We ran r2SCAN+rVV10//rev-vdW-DF2 on the reaction Rh(C2H4)2(acac)* + O* → Rh(CH3C(O)CHC(CH2)O)(C2H4)2* + OH* on Rh(100) (acac: acetylacetonate) (remark: this method puts whole depositions too far uphill) and found that its energy change of the surface reaction, each species adsorbed on its own is -0.57 eV.
We ran RPBE//rev-vdW-DF2 on the reaction AlCpCl* → AlCl* + (Cp)* on Al/Cu-terminated θ-CuAl2(101) (remark: this method puts whole depositions too far uphill) and found that its energy change of the surface reaction, each species adsorbed on its own is 0.15 eV.
We ran rev-vdW-DF2 on the reaction CO* → C* + O* on Mo(110) precovered with 10.7 F per nm² (1.12 nm² cell) (remark: not checked against measurements; the layer rearranges into a higher form than its reference, and a lower one may exist; the layer has a lower arrangement that the search missed) and found that its energy change of the surface reaction, each species adsorbed on its own is -1.82 eV.
We ran optB88-vdW//rev-vdW-DF2 on the reaction CCCH2CH2C(O)O* → CCCH2CHC(O)O* + H* on Ir(100) (remark: not checked against measurements) and found that its energy change of the surface reaction, each species adsorbed on its own is 0.11 eV.
We ran RPBE//rev-vdW-DF2 on dissociation of Al(N(CH3)2)2* into Al(N(CH3)2)* and N(CH3)2* on Al-terminated Ni2Al3(10-11) (remark: this method puts whole depositions too far uphill) and found that its energy change of the surface reaction, each species adsorbed on its own is -0.24 eV.